1. H interstitial near the o-HfO2(100)/a-SiO2 interface, interface 1, 3.5 Å deep in orthorhombic HfO2, binds 1 O when in charge state +1 and 3 Hf when in charge state -1: HSE06 hybrid DFT (remark: one site in one model; shallow levels aren't counted) equilibrium defect charge state for EF at the orthorhombic HfO2 VBM 1 e, thermodynamically stable charge state at EF = E_CBM of orthorhombic HfO2 -1 e